DFT results

We ran DFT-r2SCAN on ScPdIn2 intermetallic in I4/mmm and found that its width of the hyperbolic frequency range is 0.00 eV and its interband ε2 averaged over 800–2500 nm is 42. We ran DFT-r2SCAN on the barium rhodium silicide BaRh2Si2 in I4/mmm and found that its width of the hyperbolic frequency range is 0.00 eV and its interband ε2 averaged over 800–2500 nm is 22. We ran DFT-r2SCAN on Mg4Cu2Zn3 intermetallic in C2/m and found that its width of the hyperbolic frequency range is 0.00 eV and its interband ε2 averaged over 800–2500 nm is 40. We ran DFT-r2SCAN on Zr6MoZn intermetallic in I4/mmm and found that its width of the hyperbolic frequency range is 0.00 eV and its interband ε2 averaged over 800–2500 nm is 54.